Calculated properties

Task: estimate the RPBE result for a (10-10) slab of NiAs-type TiAs in P6_3/mmc, No. 194.
Answer: RPBE adsorption energy of H -0.43 eV, NH2 adsorption energy using the revised PBE functional of Hammer, Hansen and Nørskov -1.15 eV and ΔE(*H) − ΔE(*NH2) (GGA-RPBE) 0.72 eV

Q: What does RPBE give for a (001) slab of Ta3W4C3 in P4/nmm, No. 129?
A: The RPBE adsorption energy of H is 0.14 eV.

Task: estimate the RPBE result for Ti4N5 in I4/m, No. 87 (slab: large).
Answer: RPBE adsorption energy of H -0.67 eV

Task: estimate the RPBE result for the (010) surface of NiPt6Al2 in Fmmm.
Answer: RPBE adsorption energy of H -0.27 eV, OH adsorption energy using the revised PBE functional of Hammer, Hansen and Nørskov 0.81 eV and ΔE(*H) − ΔE(*OH) (GGA-RPBE) -1.08 eV

Q: What does RPBE give for CoNiAlSi2 in P3m1, No. 156 (remark: −0.15 eV on another face)?
A: The RPBE adsorption energy of H is -0.36 eV.

Q: What does RPBE give for a (111) slab of PtAg3 in Pm-3m, No. 221?
A: The RPBE adsorption energy of H is -0.24 eV.

Q: What does RPBE give for NbP2 in C2/m, No. 12 (slab: large) (remark: −0.06 eV on another face)?
A: The RPBE adsorption energy of H is -0.47 eV.

Q: What does RPBE give for a (011) slab of Rh2SnAs in P2_1/m, No. 11?
A: The RPBE adsorption energy of H is -0.24 eV.

Task: estimate the RPBE result for a (10-1) slab of Mg2Zn5O7 in P2_1, No. 4.
Answer: RPBE adsorption energy of H 0.35 eV

Q: What does RPBE give for a (100) slab of MgPdTe in F-43m, No. 216 (slab: large)?
A: The RPBE adsorption energy of H is 0.46 eV.

Q: What does RPBE give for the (010) surface of Mo3Ni11C2 in Cmmm (slab: large)?
A: The RPBE adsorption energy of H is -0.20 eV, the CO adsorption energy using the revised PBE functional of Hammer, Hansen and Nørskov is -0.64 eV and the ΔE(*H) − ΔE(*CO) (GGA-RPBE) is 0.44 eV.

Q: What does RPBE give for a (114) slab of HfZnGa2 in I4/mmm, No. 139?
A: The RPBE adsorption energy of H is -0.16 eV.

Task: estimate the RPBE result for a (111) slab of L12-ordered Mn3Ir.
Answer: RPBE adsorption energy of H -0.49 eV, OH adsorption energy using the revised PBE functional of Hammer, Hansen and Nørskov -0.73 eV and ΔE(*H) − ΔE(*OH) (GGA-RPBE) 0.24 eV

Q: What does RPBE give for a (010) slab of YNi4Zn in Cmmm, No. 65?
A: The RPBE adsorption energy of H is -0.45 eV, the RPBE adsorption energy of N is -0.29 eV and the RPBE adsorption energy of H relative to that of N is -0.16 eV.

Task: estimate the RPBE result for a (111) slab of YMgNi4 in F-43m, No. 216.
Answer: RPBE adsorption energy of H -0.80 eV, RPBE adsorption energy of N -0.68 eV and RPBE adsorption energy of H relative to that of N -0.12 eV

Q: What does RPBE give for the (100) surface of Ga9Ge2SiBiAs5 in C2?
A: The RPBE adsorption energy of H is -0.21 eV, the OH adsorption energy using the revised PBE functional of Hammer, Hansen and Nørskov is 0.06 eV and the ΔE(*H) − ΔE(*OH) (GGA-RPBE) is -0.27 eV.

Q: What does RPBE give for a (001) slab of Co8Ge in C2/m, No. 12?
A: The RPBE adsorption energy of H is -0.26 eV.

Task: estimate the RPBE result for the (011) surface of Mn2C in Pnnm (slab: large).
Answer: RPBE adsorption energy of H -0.31 eV

Q: What does RPBE give for a (001) slab of YNi3P3 in I4/mmm, No. 139?
A: The RPBE adsorption energy of H is -0.24 eV.

Q: What does RPBE give for a (012) slab of NiIrGe2 in P2_1/c, No. 14?
A: The RPBE adsorption energy of H is -0.30 eV.

Task: estimate the RPBE result for a (111) slab of Mg2Ni21B6 in Fm-3m, No. 225.
Answer: RPBE adsorption energy of H -0.56 eV, OH adsorption energy using the revised PBE functional of Hammer, Hansen and Nørskov -0.35 eV and ΔE(*H) − ΔE(*OH) (GGA-RPBE) -0.20 eV

Task: estimate the RPBE result for a (111) slab of CoN in F-43m, No. 216 (slab: large).
Answer: RPBE adsorption energy of H -0.82 eV, RPBE adsorption energy of S -0.33 eV and RPBE adsorption energy of H relative to that of S -0.49 eV

Q: What does RPBE give for the (01-18) surface of ScHfTi2N4 in R-3m (slab: large)?
A: The RPBE adsorption energy of H is -0.26 eV.

Task: estimate the RPBE result for a (0001) slab of Fe3Ni18Al2B6 in R-3m, No. 166.
Answer: RPBE adsorption energy of H -0.42 eV, OH adsorption energy using the revised PBE functional of Hammer, Hansen and Nørskov -0.16 eV and ΔE(*H) − ΔE(*OH) (GGA-RPBE) -0.26 eV